DFT results

SrIn2S4 (Cccm), at 300 kelvin; r2SCAN+rVV10; κ_L along a 4.0 W/mK; κ_L along b 2.0 W/mK; c-axis phonon thermal conductivity k_ph 2.3 W/mK
Sr2GaTaO6 (C2/m), at 600 kelvin; r2SCAN; lattice heat conductivity 2.6 W/mK; phonon thermal conductivity of the isotopically pure crystal 2.6 W/mK; phonon thermal conductivity for a grain size of 100 nm 2.5 W/mK; phonon thermal diffusivity 0.82 mm²/s; isochoric heat capacity per unit volume 3.17 MJ/(m³ K); heat-capacity-weighted anharmonic linewidth (% of frequency) 7.0